Calculated properties

Crystal & Symmetry & System & Method & Result \\
\hline
AgAlCuSc & F-43m, no. 216 & - & r²SCAN & C44 57.68 GPa; Poisson's ratio ν_H in the Hill approximation 0.343; speed of sound (longitudinal, polycrystalline) 5.106 km/s; polycrystalline transverse sound velocity 2.498 km/s; Debye characteristic temperature from elastic data 330.0 K \\
Ag2AuGa6Ni3Pd3 & R3, no. 146 & - & PET-OMat-S (machine-learned potential) & C44 28.48 GPa; Poisson's ratio ν_H in the Hill approximation 0.359; speed of sound (longitudinal, polycrystalline) 4.158 km/s; polycrystalline transverse sound velocity 1.953 km/s; Debye characteristic temperature from elastic data 259.4 K \\
AlAuLiSc & F-43m, no. 216 & - & r²SCAN & C44 90.11 GPa; Poisson's ratio ν_H in the Hill approximation 0.236; speed of sound (longitudinal, polycrystalline) 5.138 km/s; polycrystalline transverse sound velocity 3.020 km/s; Debye characteristic temperature from elastic data 392.2 K \\
AuNi9Pb2 & P4/mmm, no. 123 & - & SevenNet-l3i5 (machine-learned potential) & C44 71.31 GPa; Poisson's ratio ν_H in the Hill approximation 0.338; speed of sound (longitudinal, polycrystalline) 4.398 km/s; polycrystalline transverse sound velocity 2.177 km/s; Debye characteristic temperature from elastic data 306.5 K \\
Bi2CaGeO6 & R3, no. 146 & - & SevenNet-0 (machine-learned potential) & C44 30.36 GPa; Poisson's ratio ν_H in the Hill approximation 0.351; speed of sound (longitudinal, polycrystalline) 4.014 km/s; polycrystalline transverse sound velocity 1.925 km/s; Debye characteristic temperature from elastic data 267.8 K \\
ordered HfSe0.5S0.5 & P-3m1, no. 164 & - & MACE-MPA-0 (machine-learned potential) & C44 108.3 GPa; Poisson's ratio ν_H in the Hill approximation 0.267; speed of sound (longitudinal, polycrystalline) 4.880 km/s; polycrystalline transverse sound velocity 2.751 km/s; Debye characteristic temperature from elastic data 346.6 K \\
Hg6Te7Zn & R3m, no. 160 & - & PET-OMAD-S (machine-learned potential) & C44 10.03 GPa; Poisson's ratio ν_H in the Hill approximation 0.367; speed of sound (longitudinal, polycrystalline) 2.729 km/s; polycrystalline transverse sound velocity 1.251 km/s; Debye characteristic temperature from elastic data 130.0 K \\
Se4Zr5 & I4/m, no. 87 & - & MACE-MPA-0 (machine-learned potential) & C44 42.69 GPa; Poisson's ratio ν_H in the Hill approximation 0.295; speed of sound (longitudinal, polycrystalline) 4.670 km/s; polycrystalline transverse sound velocity 2.520 km/s; Debye characteristic temperature from elastic data 297.3 K \\
GdF3 & P63/m & - & r²SCAN & C44 49.02 GPa; highest spin magnetic moment among all atomic sites 6.882 μB; Poisson's ratio ν_H in the Hill approximation 0.293; speed of sound (longitudinal, polycrystalline) 4.263 km/s; polycrystalline transverse sound velocity 2.305 km/s; Debye characteristic temperature from elastic data 316.9 K \\
CFeGaV & P-3m1, no. 164 & - & MACE-MPA-0 (machine-learned potential) & C44 72.69 GPa; Poisson's ratio ν_H in the Hill approximation 0.311; speed of sound (longitudinal, polycrystalline) 6.218 km/s; polycrystalline transverse sound velocity 3.258 km/s; Debye characteristic temperature from elastic data 482.2 K \\
Heusler Co2FeGe & Fm-3m & - & HSE & C44 137.0 GPa; highest spin magnetic moment among all atomic sites 3.309 μB; Poisson's ratio ν_H in the Hill approximation 0.273; speed of sound (longitudinal, polycrystalline) 6.213 km/s; polycrystalline transverse sound velocity 3.473 km/s; Debye characteristic temperature from elastic data 507.2 K \\
CoGaHfPd & F-43m, no. 216 & - & HSE & C44 95.63 GPa; highest spin magnetic moment among all atomic sites 1.867 μB; Poisson's ratio ν_H in the Hill approximation 0.323; speed of sound (longitudinal, polycrystalline) 4.639 km/s; polycrystalline transverse sound velocity 2.373 km/s; Debye characteristic temperature from elastic data 317.9 K \\
Ba3Nb2O9Ti & P-3m1, no. 164 & - & MACE-MPA-0 (machine-learned potential) & C44 82.68 GPa; Poisson's ratio ν_H in the Hill approximation 0.277; speed of sound (longitudinal, polycrystalline) 6.434 km/s; polycrystalline transverse sound velocity 3.575 km/s; Debye characteristic temperature from elastic data 492.2 K \\
Pd2AuNiSn4 & P-3m1 & - & MACE-MPA-0 (machine-learned potential) & C44 40.93 GPa; Poisson's ratio ν_H in the Hill approximation 0.356; speed of sound (longitudinal, polycrystalline) 3.617 km/s; polycrystalline transverse sound velocity 1.712 km/s; Debye characteristic temperature from elastic data 209.1 K \\
Bi6O12Os & R-3, no. 148 & - & CHGNet 0.3.0 (machine-learned potential) & C44 26.46 GPa; Poisson's ratio ν_H in the Hill approximation 0.339; speed of sound (longitudinal, polycrystalline) 3.520 km/s; polycrystalline transverse sound velocity 1.738 km/s; Debye characteristic temperature from elastic data 230.9 K \\
C3Si2Zr5 & R-3m, no. 166 & constrained to the Zr5Ga2C3 lattice & PET-MAD-S 1.6 (machine-learned potential) & C44 107.9 GPa; Poisson's ratio ν_H in the Hill approximation 0.209; speed of sound (longitudinal, polycrystalline) 6.848 km/s; polycrystalline transverse sound velocity 4.155 km/s; Debye characteristic temperature from elastic data 539.7 K \\